Sc2ON (space group C2/c) was studied in r2SCAN meta-GGA, where its Sc 3d PDOS per atom integrated over occupied states equals 1.5, its centroid of the occupied Sc 3d PDOS (EF = 0) equals -4.26 eV, its O 2p PDOS per atom integrated over occupied states equals 5.0, its centroid of the occupied O 2p PDOS (EF = 0) equals -6.86 eV, its N 2p PDOS per atom integrated over occupied states equals 4.2 and its centroid of the occupied N 2p PDOS (EF = 0) equals -4.72 eV.